With ωB97M-V//ωB97X-D3(BJ), we obtain for gas-phase NH2 elimination from TaO(NH2)3⁻ yielding TaO(NH2)2⁻ (remark: not checked against measurements; the ion is at best metastable; a dipole-bound anion wouldn't show in this basis) an energy of dissociation at 0 K of 3.38 eV.

With CCSD(T)//PBE0-D3(BJ), we obtain for the gas-phase reaction Cu(nacnac)(CO) → Cu(nacnac) + CO (nacnac: N,N'-dimethyl-2,4-pentanediiminato) a bond dissociation enthalpy at 298 K of 126.0 kJ mol⁻¹.

With harmonic transition-state theory on r2SCAN+rVV10//rev-vdW-DF2, we obtain for the step in which adsorbed Al(CH3)2ClF and adsorbed IrF5 react to give adsorbed Ir(CH3)F5 and adsorbed Al(CH3)ClF on Al/Ir-terminated IrAl(110) (remark: the same calculation in rev-vdW-DF2 missed its lab check on barriers; only an estimate, as no saddle converged) a 200 °C forward rate constant per site at unit coverages, log10(k/s⁻¹) of -2.0, a 300 °C forward rate constant per site at unit coverages, log10(k/s⁻¹) of 0.9, a 400 °C forward rate constant per site at unit coverages, log10(k/s⁻¹) of 3.0 and a 300 °C reverse rate constant per site at unit coverages, log10(k/s⁻¹) of 4.3.

Calculations on the band of the symmetric Mo-F stretch of F bonded to Mo (mixed with the Al-O stretch of OH bonded to two Al; bend of OH bonded to two Al; one mode per cell) at the reacting site after the step O-H* + MoF6 → O-MoF5* + HF on OH-terminated α-Al2O3(0001) with 15.3 bridging OH nm⁻² (1.4 nm² cell) with PBEsol (remark: not checked against measurements; the product may have lower forms) yield an IR intensity per cell with the field normal to the surface of 31 km/mol.

Calculations on Cl at the Rh(111)/N-terminated wurtzite AlN(000-1) coincidence interface (substituting for Rh 3.2 Å from the interface plane, one solute atom per 0.75 nm², matched at 4:3 surface cells, rotated by 30°, AlN strained by -0.1% and -0.1%) with r2SCAN (remark: not checked against measurements; an idealized interface, with no sites tried inside the AlN) yield a segregation energy relative to a substitutional site in bulk Rh (negative = favorable segregation) of -0.16 eV.

With RPBE//rev-vdW-DF2, we obtain for the reaction Ru(tmm)(CO)3(g) + SiH4(g) → RuSi(s) + 2 C2H4(g) + 3 CO(g) + H2(g) (tmm: trimethylenemethane) (remark: this method missed its lab check, putting depositions too far uphill) an electronic energy change of the reaction, ΔE of 0.99 eV, a Gibbs reaction energy at 200 °C, all gases at 1 bar each of -1.91 eV, a Gibbs reaction energy at 300 °C, all gases at 1 bar each of -2.48 eV and a Gibbs reaction energy at 400 °C, all gases at 1 bar each of -3.05 eV.

Calculations on a free-standing 3.05 nm thick (110) film of Ag (Fm-3m) (21 atomic layers, 300 K, current along [001]) with RPBE on rescaled r2SCAN geometries (remark: not checked against measurements) yield a ballistic conductance per unit width at E − EF = -0.2 eV of 27.3 G₀/nm, a ballistic conductance per unit width at E − EF = -0.1 eV of 27.6 G₀/nm, a ballistic conductance per unit width at E − EF = +0.1 eV of 29.3 G₀/nm and a ballistic conductance per unit width at E − EF = +0.2 eV of 29.2 G₀/nm.

Calculations on polar orthorhombic (Pca21) Hf0.5Zr0.5O2 with uncompensated vacancies on 4.69% of the O sites (stress-free, one quasi-random Hf16Zr16O61 cell, single domain, axis 1 the long one and 3 along the polarization as counted from fluorite) with r2SCAN (remark: not checked against measurements) yield an elastic stiffness coefficient c11 (Voigt notation) of 366 GPa, an elastic stiffness coefficient c22 (Voigt notation) of 378 GPa, an elastic stiffness coefficient c33 (Voigt notation) of 343 GPa, an elastic stiffness coefficient c23 (Voigt notation) of 120 GPa, an elastic stiffness coefficient c13 (Voigt notation) of 107 GPa and an elastic stiffness coefficient c12 (Voigt notation) of 146 GPa.

With r2SCAN-D4/SMD//B3LYP-D4 with 12 explicit outer waters, we obtain for the complexation reaction [WO(C2O4)(OH)2(H2O)] + C2H2O4 → [WO2(C2HO4)(C2H2O4)(OH)(H2O)] in water (ligand, in any protonation state: oxalate) (remark: not checked against measurements, and ωB97M-V/SMD's mean absolute error on binding constants is 1.8 log units; a species often fell apart among outer waters; a species may have a lower form) a logarithmic equilibrium constant log K at 25 °C of -11.3.

Calculations on In/Ta co-doped orthorhombic Pbcn Hf0.5Zr0.5O2 with 12.5% In and 12.5% Ta on the cation sites (stress-free, one quasi-random Hf12Zr12In4Ta4O64 cell) with r2SCAN+rVV10 yield a Ta effective coordination number of 5.7, a mean interatomic distance from Ta to its bonded neighbors of 1.982 Å, an O effective coordination number of 2.8 and a mean interatomic distance from O to its bonded neighbors of 2.075 Å.

With r2SCAN-D4//ωB97X-D3(BJ), we obtain for gaseous SiMe2(NCO) (name: (isocyanato)dimethylsilicon) (remark: not checked against measurements) an ionisation energy (vertical) of 7.71 eV, an adiabatic ionization potential of 6.62 eV, an EA_v of 0.64 eV, an adiabatic electron affinity (EA_a) of 1.30 eV and an anion VDE of 1.97 eV.

Calculations on a missing La atom in A-lanthanum sesquioxide (net spin 1 μB at charge -2 and 0 μB at charge -3) with r2SCAN + one-dimensional multiphonon theory with HSE06 coupling (remark: one charge is never the lowest (negative U); the host also self-traps holes; from an extrapolated curve; near or past the s-wave limit, so it only shows fast capture; such values missed their lab check badly, and real capture can be far faster) yield a σp(T = 300 K) for direct multiphonon capture of a hole at a defect of charge -3 of 3.9e-14 cm².

With r2SCAN+rVV10, we obtain for t-Pb0.833Ca0.167TiO3, 180° domain wall, (100) wall plane (one random arrangement of 180 sites) (remark: not checked against measurements) a wall energy of 237 mJ/m² and an average domain wall migration barrier per unit area for a one-step advance of a flat wall of 176 mJ/m².

Calculations on interstitial Na at the Si core of the basal 90° Shockley partial in hexagonal carborundum (P63mc) (4H polytype, Burgers vector 1/3⟨1-100⟩, line along ⟨11-20⟩, glide plane (0001), core structure: glide set, with the double-period reconstruction, one defect per 12.3 Å of line) with r2SCAN yield a nearest-neighbor distance of Na at the dislocation core, charge state +1 of 2.17 Å, a Löwdin charge on Na at the dislocation core in charge state +1 of 0.80 e, a lowest-energy site to core center distance (q = +1) of 1.4 Å and an excess Voronoi volume of its most stable site in the clean dislocation core, for charge state +1 of 5.0 %.

Calculations on an isolated system of one neutral helium atom and one neutral nickel atom (lowest electronic state found, head-on collision, by centre-of-mass energy) with scalar-relativistic MP2 (remark: not checked against measurements; less sure, as one determinant describes the pair poorly) yield a closest-approach distance at 3 eV of 1.187 Å.

With HSE06, we obtain for vanadium (V, which isn't a vacancy) on Si's site in alpha-quartz SiO2 (P3221) (charge 0, spin 1/2, about C2 symmetry, nucleus: O with 2 Si at 1.61 Å, 3.99 Å from the atom with the most spin, mean of 2 alike) a ¹⁷O isotropic hyperfine coupling constant of -0.31 MHz, a ¹⁷O dipolar hyperfine coupling T (A∥ = a_iso + 2T) of -0.17 MHz, a nuclear quadrupole coupling constant of ¹⁷O of -5.26 MHz, an EFG asymmetry parameter η of 0.25 and a Voronoi spin population of the atom of 0.000 electrons.

With HSE06 + one-dimensional multiphonon theory, we obtain for Y at the Al position adjacent to a missing Al atom in wurtzite aluminium nitride (net spin 3 μB at charge 0 and 2 μB at charge -1) (remark: the spin is unsure; other routes probably dominate; depends on where the coupling is taken; such values missed their lab check badly, and real capture can be far faster) a σp(T = 300 K) for direct multiphonon capture of a hole at a defect of charge -1 of 1.5e-18 cm², a σp(T = 150 K) for direct multiphonon capture of a hole at a defect of charge -1 of 1.5e-18 cm², a σp(T = 450 K) for direct multiphonon capture of a hole at a defect of charge -1 of 2.5e-18 cm², a hole capture coefficient Cp at 300 K by direct multiphonon capture, initial charge state -1 of 1.4e-11 cm³/s and a local Arrhenius activation energy of the cross-section for capturing a hole at charge -1, near 300 K of 0.02 eV.

With transition-state theory on optB88-vdW//r2SCAN+rVV10, we obtain for bis(cyclopentadienyl)ruthenium adsorbed on a full inhibitor layer of butanethiol (bound by BuSH → C4H9S* + ½ H2; 6.1 per nm²) on bare Cu(111) (1.48 nm² cell) (remark: not checked against measurements; with estimated vibrations) a log10(k_des/s⁻¹) for molecular desorption at 150 °C of 11.4, a log10(k_des/s⁻¹) for molecular desorption at 250 °C of 12.3 and a log10(k_des/s⁻¹) for molecular desorption at 350 °C of 13.0.

With RPBE ΔSCF on r2SCAN+rVV10 geometries, we obtain for an F atom (bonded to H, and to Mo of the surface; donating an H bond to O) of intact adsorbed HF on 0.5 ML O(3-fold hollow)/Mo(110)-(2×1) (coverage 0.89 per nm²) (remark: not checked against measurements; at best metastable, as a reacted form is lower) a F 1s core-electron binding energy shift (ΔCEBE) relative to F bound to H in an isolated HF molecule once the adsorbate-free substrate's work function is added of -3.38 eV.

With HSE06, we obtain for SrCd2 (Imma) (r2SCAN structure, axes a < b < c) an average Fermi velocity of 6.77 ×10⁵ m/s.

With r2SCAN+rVV10 with PBEsol's Born charges and ε∞, we obtain for SrHfO3 perovskite ((111) film at 0% biaxial strain, space group Pnma, pseudocubic axes a ≤ b ≤ c, single domain at 0 K and fixed strain) (remark: not checked against measurements) an average total (electronic + ionic) dielectric constant of 27.7, a through-thickness static relative permittivity of 29.0, a static εr (E ∥ a) of 28.2, a static dielectric constant along b of 27.4 and a static k value in the c direction of 27.4.

Calculations on N trapped at a vacancy of Ti in TiAl3 (I4/mmm) (N next to 4 Al and 1 Ti) with PBEsol on rescaled r2SCAN geometries (remark: not checked against measurements) yield a ZPE-uncorrected E_bind(N_i–vacancy) with attraction taken as positive of 0.00 eV and a trapping energy of interstitial nitrogen at the vacancy (positive if trapping is favourable, including r2SCAN zero-point energy) of 0.01 eV.

Calculations on Ca and Hf co-doped wurtzite GaN (25% and 25% of cation sites, respectively) (stress-free, one quasi-random Ga24Ca12Hf12N48 cell) with r2SCAN+rVV10 yield an average Bader charge of Ga of 1.62 e, an average Bader charge of Ca of 1.46 e, an average Bader charge of Hf of 2.29 e and an average Bader charge of N of -1.75 e.

Calculations on an O atom (of a hydroxyl; neighbours Ga at 1.88 Å (which has 4 O), In at 2.15 Å (5 O); H at 0.966 Å; 0.97 Å from the defect) at interstitial H (charge +1; as a hydroxyl; nearest metals Ga at 2.4 Å, In at 2.6 Å, Zn at 3.2 Å, Zn at 3.4 Å and Ga at 3.8 Å) in amorphous InGaZnO4 with a low mass density of 5.24 g cm⁻³ (1 eV broadening, energy scale calibrated to ZnO's measured peak) with LAK with a full core hole on r2SCAN geometries (remark: such values missed their lab check; a learned potential made the glass; the structure isn't a minimum in HSE06) yield an onset energy of the oxygen K-edge NEXAFS spectrum at the 0.25 Mb level of 533.57 eV, a center of mass of the O K-edge XAS spectrum between 528 and 548 eV of 539.64 eV, an O K-edge NEXAFS peak position (1st of 4) of 535.5 eV, an energy position of oxygen K-edge XANES peak 2 of 4 of 537.9 eV, an energy of the 3rd of 4 peaks in the O K-edge XAS spectrum of 541.2 eV and a 4th peak energy in O K-XANES (of 4 peaks) of 546.9 eV.

Calculations on a slab model of the orthorhombic Pca21 ZrO2 (100) surface (free-standing, 6 cation layers) (polar axis c, with 1 NH3 taken up on each face per 26 Å² cell) with r2SCAN+rVV10 (remark: not checked against measurements; sensitive to the arrangement of H; the k-mesh can miss a band edge) yield a mean electron affinity χ of the two faces, referenced to the bulk conduction band minimum of 2.31 eV.

Calculations on Ca and Si co-doped wurtzite GaN (8.33% and 8.33% of cation sites, respectively) ((0001) film at -2% biaxial strain, one quasi-random Ga40Ca4Si4N48 cell) with LDA (remark: not checked against measurements) yield a kt2 (electromechanical coupling) of 0.7 %.

With ωB97M-V/SMD//B3LYP-D4, we obtain for the aqueous cleavage of the Si-O bond of Si(OH)2-O in the ring Si(OH)2O(SiH2O)2 (a cluster model of strained SiO2) by HF (3 further explicit waters, etchant at 1 mol/L, associative path) (remark: this method missed its lab check; the change with temperature is unreliable) a ΔG‡(80 °C, largest rise from reactants or any earlier minimum) of 63.4 kJ mol⁻¹ and a decadic logarithm of the Eyring–Polanyi rate per bond in s⁻¹ at 80 °C with etchant at 1 mol dm⁻³ of 3.5.

Calculations on Pb-doped Sr3Ti2O7 (Ruddlesden-Popper phase, 1 Sr replaced per 2 formula units) (stress-free, space group P1, the ideal Ruddlesden-Popper cell's axes a ≤ b) with r2SCAN+rVV10 (remark: not checked against measurements) yield a cell length a of 3.890 Å, a b of 3.900 Å, a cell length c of 20.383 Å, a formula unit volume Vfu of 154.61 Å3, an average cation–anion–cation bond angle between linked octahedra of 176.7 ° and a maximum deviation from 90° of the angles between lattice vectors of 0.6 °.

Calculations on gaseous TeO(OH)2⁻ (doublet, anion of: dihydroxooxotellurium) with ωB97X-D3(BJ) yield a minimum center–ligand bond length r(Te–O) of 1.823 Å, a maximum Te–O distance (central atom to ligand) of 2.101 Å, a smallest angle between two Te–O bonds at the same Te atom of 90 ° and a widest O–Te–O angle of 179 °.

Calculations on an O atom (neighbours Zn at 1.92 Å (which has 4 O), Zn at 1.95 Å (4 O), In at 2.15 Å (6 O); 2.3 Å from the defect) at an O vacancy (charge +2; the missing O was bonded to 2 In, 1 Ga and 1 Zn; nearest metals In at 1.9 Å, Zn at 2.0 Å, Ga at 2.4 Å, In at 2.6 Å and Zn at 3.2 Å) in a-InGaZnO (In:Ga:Zn = 1:1:4) (1 eV broadening, energy scale calibrated to ZnO's measured peak) with LAK with a full core hole on r2SCAN geometries (remark: such values missed their lab check; a learned potential made the glass) yield an onset energy of the oxygen K-edge NEXAFS spectrum at the 0.25 Mb level of 531.34 eV, a center of mass of the O K-edge XAS spectrum between 528 and 548 eV of 538.26 eV, an O K-edge NEXAFS peak position (1st of 3) of 532.8 eV, an energy position of oxygen K-edge XANES peak 2 of 3 of 541.8 eV and an energy of the 3rd of 3 peaks in the O K-edge XAS spectrum of 546.9 eV.

Calculations on an isolated system of one neutral oxygen atom and one neutral neon atom (lowest electronic state found, relative to the separate atoms) with scalar-relativistic CCSD(T) (remark: not checked against measurements) yield a pair potential V(r) at r = 0.3 Å of 863.1 eV, a pair potential V(r) at r = 0.35 Å of 600.9 eV, a pair potential V(r) at r = 0.4 Å of 423.8 eV, a pair potential V(r) at r = 0.45 Å of 302.7 eV, a pair potential V(r) at r = 0.5 Å of 219.3 eV and a pair potential V(r) at r = 0.6 Å of 118.6 eV.

Calculations on Sn at the Cu(111)/β-Si3N4(0001) coincidence interface (one solute atom per 0.50 nm², matched at 9:1 surface cells, rotated by 0°, Si3N4 strained by -0.3% and -0.3%) with PBEsol (remark: the same calculation in r2SCAN missed its lab check; an idealized interface, with no sites tried inside the Si3N4; the conductor would break within itself first; the fracture surfaces are metastable) yield a change in ideal work of separation per segregant atom, Rice-Wang thermodynamic model, segregant on the Cu fracture surface (negative if embrittling) of -1.15 eV.